Relaxed structures from a DFT study of the reaction O2 → O* + O* (dissociative adsorption) on bare Al(111)

They can include metastable forms and reference structures, such as a clean host or a free molecule. Learned potentials proposed many of the starting structures, and made any amorphous part.

A slab (Al64O2), relaxed in r2SCAN+rVV10 with the first 32 atoms held:
66
Lattice="11.281 0 0 -5.6405 9.7696 0 0 0 25" pbc="T T F"
Al 0 1.628 6
Al 2.82 1.628 6
Al 5.64 1.628 6
Al 8.461 1.628 6
Al -1.41 4.071 6
Al 1.41 4.071 6
Al 4.23 4.071 6
Al 7.051 4.071 6
Al -2.82 6.513 6
Al 0 6.513 6
Al 2.82 6.513 6
Al 5.64 6.513 6
Al -4.23 8.956 6
Al -1.41 8.956 6
Al 1.41 8.956 6
Al 4.23 8.956 6
Al 1.41 0.814 8.303
Al 4.23 0.814 8.303
Al 7.051 0.814 8.303
Al 9.871 0.814 8.303
Al 0 3.257 8.303
Al 2.82 3.257 8.303
Al 5.64 3.257 8.303
Al 8.461 3.257 8.303
Al -1.41 5.699 8.303
Al 1.41 5.699 8.303
Al 4.23 5.699 8.303
Al 7.051 5.699 8.303
Al -2.82 8.141 8.303
Al 0 8.141 8.303
Al 2.82 8.141 8.303
Al 5.64 8.141 8.303
Al 1.406 2.447 10.501
Al 2.815 4.886 10.501
Al 0.001 0.009 10.591
Al 5.629 0.009 10.615
Al 8.455 0.004 10.629
Al 7.037 2.447 10.614
Al 9.864 2.442 10.603
Al 4.207 2.455 10.617
Al -2.817 4.881 10.595
Al 0.025 4.87 10.614
Al 5.648 4.882 10.574
Al -4.224 7.323 10.571
Al -1.406 7.326 10.594
Al 1.407 7.334 10.603
Al 4.223 7.322 10.591
Al -2.815 9.764 10.574
Al 2.885 1.487 12.894
Al -0.04 1.592 12.919
Al -1.458 4.083 12.92
Al 4.384 4.084 12.895
Al 7.084 4.062 12.938
Al -2.793 6.496 12.917
Al -0.037 6.546 12.92
Al 5.713 6.536 12.857
Al 2.833 6.562 12.92
Al -4.213 8.878 12.857
Al -1.387 8.93 12.938
Al 5.622 1.638 12.966
Al 8.453 1.622 12.956
Al 1.293 4.136 13.035
Al 1.413 8.963 12.957
Al 4.235 8.952 12.951
O 1.476 2.412 13.603
O 2.876 4.839 13.602

A slab (Al64O2), relaxed in r2SCAN+rVV10 with the first 32 atoms held:
66
Lattice="11.281 0 0 -5.6405 9.7696 0 0 0 25" pbc="T T F"
Al 0 1.628 6
Al 2.82 1.628 6
Al 5.641 1.628 6
Al 8.461 1.628 6
Al -1.41 4.071 6
Al 1.41 4.071 6
Al 4.23 4.071 6
Al 7.051 4.071 6
Al -2.82 6.513 6
Al 0 6.513 6
Al 2.82 6.513 6
Al 5.641 6.513 6
Al -4.23 8.956 6
Al -1.41 8.956 6
Al 1.41 8.956 6
Al 4.23 8.956 6
Al 1.41 0.814 8.303
Al 4.23 0.814 8.303
Al 7.051 0.814 8.303
Al 9.871 0.814 8.303
Al 0 3.257 8.303
Al 2.82 3.257 8.303
Al 5.64 3.257 8.303
Al 8.461 3.257 8.303
Al -1.41 5.699 8.303
Al 1.41 5.699 8.303
Al 4.23 5.699 8.303
Al 7.051 5.699 8.303
Al -2.82 8.141 8.303
Al 0 8.141 8.303
Al 2.82 8.141 8.303
Al 5.641 8.141 8.303
Al 2.828 0.002 10.593
Al 8.447 0.007 10.572
Al 1.401 2.447 10.585
Al 4.232 2.435 10.593
Al 7.062 2.447 10.583
Al 9.851 2.443 10.577
Al -0.01 4.902 10.577
Al 2.824 4.897 10.575
Al 5.647 4.881 10.585
Al 8.458 4.886 10.598
Al -4.224 7.324 10.585
Al -1.409 7.316 10.583
Al 1.397 7.336 10.572
Al 4.232 7.326 10.561
Al 0.013 9.762 10.565
Al 5.632 9.76 10.575
Al 2.819 6.556 12.839
Al 4.193 8.935 12.839
Al -0.057 1.626 12.891
Al 5.701 1.607 12.862
Al 8.468 1.629 12.918
Al -1.392 4.06 12.928
Al 1.383 4.12 12.891
Al 4.282 4.098 12.917
Al 7.071 4.071 12.925
Al -2.81 6.496 12.924
Al 0.003 6.506 12.917
Al 5.653 6.505 12.911
Al -4.229 8.897 12.917
Al -1.361 8.914 12.862
Al 1.412 8.954 12.906
Al 2.935 1.562 13.025
O 1.401 0.809 13.658
O 2.82 3.267 13.658

A slab (Al64O2), relaxed in r2SCAN+rVV10 with the first 32 atoms held:
66
Lattice="11.281 0 0 -5.6405 9.7696 0 0 0 25" pbc="T T F"
Al 0 1.628 6
Al 2.82 1.628 6
Al 5.641 1.628 6
Al 8.461 1.628 6
Al -1.41 4.071 6
Al 1.41 4.071 6
Al 4.23 4.071 6
Al 7.051 4.071 6
Al -2.82 6.513 6
Al 0 6.513 6
Al 2.82 6.513 6
Al 5.641 6.513 6
Al -4.23 8.956 6
Al -1.41 8.956 6
Al 1.41 8.956 6
Al 4.23 8.956 6
Al 1.41 0.814 8.303
Al 4.23 0.814 8.303
Al 7.051 0.814 8.303
Al 9.871 0.814 8.303
Al 0 3.257 8.303
Al 2.82 3.257 8.303
Al 5.64 3.257 8.303
Al 8.461 3.257 8.303
Al -1.41 5.699 8.303
Al 1.41 5.699 8.303
Al 4.23 5.699 8.303
Al 7.051 5.699 8.303
Al -2.82 8.141 8.303
Al 0 8.141 8.303
Al 2.82 8.141 8.303
Al 5.641 8.141 8.303
Al 5.655 0.007 10.572
Al 11.274 0.002 10.593
Al 1.419 2.447 10.585
Al 4.25 2.443 10.577
Al 7.04 2.447 10.583
Al 9.869 2.435 10.593
Al -0.004 4.897 10.575
Al 2.831 4.901 10.577
Al 5.644 4.886 10.598
Al 8.455 4.881 10.585
Al -1.412 7.326 10.562
Al 1.424 7.336 10.572
Al 4.229 7.315 10.583
Al 7.044 7.324 10.585
Al -2.812 9.76 10.576
Al 2.808 9.762 10.566
Al 0.001 6.556 12.839
Al -1.372 8.935 12.84
Al 2.878 1.626 12.891
Al 5.634 1.629 12.918
Al 8.401 1.608 12.862
Al -1.462 4.099 12.918
Al 1.437 4.121 12.891
Al 4.212 4.059 12.928
Al 7.031 4.071 12.925
Al -2.833 6.506 12.911
Al 2.817 6.506 12.917
Al 5.63 6.495 12.925
Al -4.233 8.896 12.917
Al 4.182 8.913 12.862
Al 1.409 8.954 12.906
Al -0.115 1.562 13.026
O 1.42 0.809 13.658
O 0.001 3.267 13.658

A slab (Al64O2), relaxed in r2SCAN+rVV10 with the first 32 atoms held:
66
Lattice="11.281 0 0 -5.6405 9.7696 0 0 0 25" pbc="T T F"
Al 0 1.628 6
Al 2.82 1.628 6
Al 5.64 1.628 6
Al 8.461 1.628 6
Al -1.41 4.071 6
Al 1.41 4.071 6
Al 4.23 4.071 6
Al 7.051 4.071 6
Al -2.82 6.513 6
Al 0 6.513 6
Al 2.82 6.513 6
Al 5.64 6.513 6
Al -4.23 8.956 6
Al -1.41 8.956 6
Al 1.41 8.956 6
Al 4.23 8.956 6
Al 1.41 0.814 8.303
Al 4.23 0.814 8.303
Al 7.051 0.814 8.303
Al 9.871 0.814 8.303
Al 0 3.257 8.303
Al 2.82 3.257 8.303
Al 5.64 3.257 8.303
Al 8.461 3.257 8.303
Al -1.41 5.699 8.303
Al 1.41 5.699 8.303
Al 4.23 5.699 8.303
Al 7.051 5.699 8.303
Al -2.82 8.141 8.303
Al 0 8.141 8.303
Al 2.82 8.141 8.303
Al 5.64 8.141 8.303
Al 2.812 0.003 10.593
Al 8.475 0.007 10.573
Al 1.408 2.434 10.593
Al 4.24 2.448 10.585
Al 7.071 2.443 10.577
Al 9.86 2.447 10.584
Al -2.817 4.887 10.598
Al -0.006 4.881 10.586
Al 2.817 4.897 10.576
Al 5.652 4.902 10.577
Al -1.416 7.324 10.585
Al 1.409 7.326 10.562
Al 4.244 7.336 10.573
Al 7.05 7.316 10.583
Al 0.009 9.761 10.575
Al 5.628 9.762 10.566
Al 2.822 6.556 12.84
Al 1.447 8.936 12.84
Al -0.061 1.608 12.864
Al 5.698 1.627 12.892
Al 8.454 1.63 12.918
Al -1.43 4.071 12.925
Al 1.359 4.097 12.918
Al 4.258 4.122 12.891
Al 7.032 4.06 12.929
Al -2.83 6.496 12.925
Al -0.012 6.505 12.912
Al 5.638 6.507 12.918
Al -4.279 8.913 12.863
Al -1.412 8.897 12.917
Al 4.228 8.954 12.907
Al 2.704 1.56 13.027
O 4.24 0.81 13.658
O 2.822 3.266 13.657
